With r2SCAN, quasi-harmonic to first order, we obtain for α-Al2O3 (space group R-3c) an αV/3 at 300 K (r2SCAN) of 5.6 ×10⁻⁶ K⁻¹, a linear thermal expansivity α averaged from 300 K to 1000 K using the r2SCAN meta-GGA of 7.7 ×10⁻⁶ K⁻¹, an average Grüneisen parameter at 300 K (r2SCAN) of 1.36 and an αV BT (300 K, r²SCAN) of 4.18 MPa/K. Measurements on it find a linear thermal expansion coefficient of 8 10⁻⁶/K (corundum (α), 293 to 1273 K) and a Grüneisen parameter of 1.31 (α, 293 K).